DFT results

When KNbS<sub>2</sub> [No. 194] is calculated with r2SCAN, harmonic, the mean force constant of K (r2SCAN) is 50 N/m.